DFT results

Calculations on an F atom (in HF, which has no bond to the surface; bonded to H; donating an H bond to F) of reacted F2 (split into HF (with H from the slab, with no bond to the surface) and F (on Ge)) on hydrogen-passivated Ge(100)-2×1 surface with a single H on every dimer atom (surface concentration Γ = 0.78 nm⁻²) with r²SCAN+rVV10 (remark: other products may be lower) yield a d_F-H of 0.95 Å, a length of the hydrogen bond donated to fluorine, measured between H and the acceptor of 1.60 Å and a height h above the top non-H atom of the adsorbate-free slab of 1.3 Å.